Cu2PdZn3 [P4/mmm] was studied in DFT (r2SCAN), where its density of states within about 0.2 eV of the Fermi energy equals 0.285 states/eV per atom, its isotropically averaged Drude plasma energy equals 8.170 eV, its intraband plasma energy for polarisation parallel to the basal plane equals 8.416 eV, its ħω_p,c equals 7.653 eV, its ρ_0λ averaged over transport directions equals 8.225 10⁻¹⁶ Ω m² and its ρλ perpendicular to the c-axis equals 7.594 10⁻¹⁶ Ω m². Within DFT (LDA), ZrCdZn2 [F-43m] is found to have a density of states within about 0.2 eV of the Fermi energy of 0.365 states/eV per atom and a mean Fermi speed of 4.893 10⁵ m/s. La2Cu2Zn [Immm] was studied in DFT (LDA), where its density of states within about 0.2 eV of the Fermi energy equals 0.857 states/eV per atom. ordered GaAs0.5Sb0.5 [P4/nmm] (on the lattice of In2AsSb) was studied in SCAN, where its density of states within about 0.2 eV of the Fermi energy equals 0.402 states/eV per atom. Within hybrid DFT (HSE06), YMo2Si2C [P4/mmm] is found to have a density of states within about 0.2 eV of the Fermi energy of 0.347 states/eV per atom. CdY2ScN [P4/mmm] was studied in AM05, where its density of states within about 0.2 eV of the Fermi energy equals 0.743 states/eV per atom. Within MS0, ZrCu2Ga [P63/mmc] (on the lattice of ZrCu2Sn) is found to have a density of states within about 0.2 eV of the Fermi energy of 0.489 states/eV per atom. VSnS2Se2 [P-3m1] (+2% biaxial strain in the (0001) plane) was studied in rVV10, where its density of states within about 0.2 eV of the Fermi energy equals 0.418 states/eV per atom, its spin polarization P close to the Fermi level equals 78.10 %, its largest local magnetic moment (spin contribution) equals 1.286 μB, its strain energy E_s equals 6.650 meV per atom and its mean in-plane stress σ_∥ (positive = tensile) equals 2.165 GPa. Within DFT (LDA), Ti3C [Immm] is found to have a density of states within about 0.2 eV of the Fermi energy of 0.974 states/eV per atom and a mean Fermi speed of 2.167 10⁵ m/s. Within DFT (r2SCAN), Ca2Rh3Ni [R-3m] (+1% uniaxial strain along [1-100]) is found to have a density of states within about 0.2 eV of the Fermi energy of 0.817 states/eV per atom, a strain energy E_s of 0.732 meV per atom and a uniaxial normal stress (compression negative) of 1.443 GPa. BaMg3La2 [P4/mmm] was studied in sX-LDA, where its density of states within about 0.2 eV of the Fermi energy equals 0.939 states/eV per atom. Ti3Se [Cmcm] was studied in WC, where its density of states within about 0.2 eV of the Fermi energy equals 0.811 states/eV per atom. Within HSE12s, CaAuZn2Sn [I4mm] is found to have a density of states within about 0.2 eV of the Fermi energy of 0.367 states/eV per atom. Within mBEEF, Sn2SiC [P3m1] (+2% uniaxial strain along [0001]) is found to have a density of states within about 0.2 eV of the Fermi energy of 0.128 states/eV per atom, a strain energy E_s of 3.924 meV per atom and a uniaxial normal stress (compression negative) of 3.430 GPa. CaIrPtSi2 [I-4m2] was studied in hybrid DFT (HSE06), where its density of states within about 0.2 eV of the Fermi energy equals 0.231 states/eV per atom, its VRH shear modulus G equals 99.92 GPa, its Young's modulus (Voigt–Reuss–Hill average) equals 246.5 GPa, its elastic tensor component C11 equals 278.4 GPa, its elastic tensor component C12 equals 116.9 GPa and its elastic tensor component C13 equals 86.87 GPa. Mo2Pt3Ag3 [Amm2] was studied in DFT-PBEsol, where its density of states within about 0.2 eV of the Fermi energy equals 1.114 states/eV per atom, its VRH shear modulus G equals 56.20 GPa, its Young's modulus (Voigt–Reuss–Hill average) equals 154.5 GPa, its polycrystalline Poisson's ratio ν (Hill average) equals 0.375, its longitudinal acoustic velocity (polycrystalline average) equals 4.376 km/s and its transverse wave speed c_T in a polycrystalline solid equals 1.959 km/s.